First-principles data

| crystal | space group | system | theory | result |
|---|---|---|---|---|
| Zr2HfSiO8 | Cmmm | Nb substituting for Hf, 1 in 4 | DFT (PBEsol) | calculated maximum gap around the Fermi energy 1.569 eV; calculated electronic gap between occupied and empty levels 0.587 eV |
| LaLuRh6B4 | P6/mmm, hexagonal | - | r2SCAN meta-GGA | enthalpy of formation -0.74 eV/atom |
| Rb2MoAgCl6 | Fm-3m, cubic | point defect S(Cl), substitution level 1/18 | DFT (PBEsol) | calculated maximum gap around the Fermi energy 0.666 eV; calculated electronic gap between occupied and empty levels 0.000 eV |
| VIr3 | I4/mmm, tetragonal | point defect Au(Ir) (site 2 of 2), substitution level 1/24 | r2SCAN meta-GGA | D(E) averaged from about 0.4 eV below to about 0.4 eV above E_F 0.718 states/eV per atom |
| Rh2S3 | R-3c, rhombohedral | (0001) facet, 10.6 Å thin film | DFT (PBEsol) | conduction band minimum below the vacuum level 4.91 eV |
| Al3BN4 | - | sheet | r2SCAN meta-GGA | conduction band minimum below the vacuum level 2.06 eV |
| L12 Fe3Ni | - | - | DFT (PBEsol) | magnetization M 1.45 μB/atom |
| Zn2SiGeP4 | I-4 | - | PET-OMat-S (machine-learned potential) | modulus of rigidity (Hill average) 53.65 GPa; Hill-averaged Young's modulus 130.9 GPa; highest Gamma-point phonon wavenumber of the calculated cell 454.5 1/cm; ΔE_mix vs. I-42d ZnGeP2 and I-42d ZnSiP2 0.465 meV/atom; Hill-averaged Poisson ratio 0.220; speed of sound (longitudinal, polycrystalline) 6.348 km/s |
| PtNiGeSi | P2_1/m, monoclinic | - | PW91 | D(E) averaged from about 0.2 eV below to about 0.2 eV above E_F 0.371 states/eV per atom |
| ordered Cd0.5Zn0.5Te | P3m1, trigonal | (11-20) facet, 8.8 Å thin film | DFT (PBE) | ionization potential 5.36 eV |
| 3C-SiC | F-43m, cubic | (110) facet, H-terminated 9.3 Å slab | PET-MAD-S 1.6+D3(BJ) (machine-learned potential) | surface energy γ relative to the bulk crystal and gas-phase H2 0.271 J/m^2 |
| Sr3As2O8 | R-3m, rhombohedral | point defect V(O)[0] (3-fold site), 52-site supercell, all Δμ = 0 relative to the elemental phases | MACE-MPA-0+D3(BJ) (machine-learned potential) | E_form 3.03 eV |
| HfO2 | P-3m1, trigonal | point defect Se(O), substitution level 1/18 | PBE+D3(BJ) | cell parameter a 3.252 angstrom; unit cell dimension c 5.119 angstrom; ⟨d⟩ from the doped site to its 3 NNs 2.652 angstrom; relative change in volume per atom 12.14 % |
| ordered In0.25Ga0.75Se | P3m1, trigonal | point defect V(Se)[0] (site 2 of 4), 32-site supercell, all Δμ = 0 relative to the elemental phases | PBE+D3(BJ) | E_form 3.06 eV |
| PtPdSi2 | Pmc21 | (010) surface, 6.1 Å film | DFT (PBE) | average distance from each atom to its closest neighbor 2.401 angstrom; slab thickness between the outermost nuclei 4.760 angstrom; minimum nearest-neighbour distance 2.372 angstrom |
| ZrTi2TaSi8 | Pmm2, orthorhombic | - | r2SCAN meta-GGA | enthalpy of formation -0.49 eV/atom |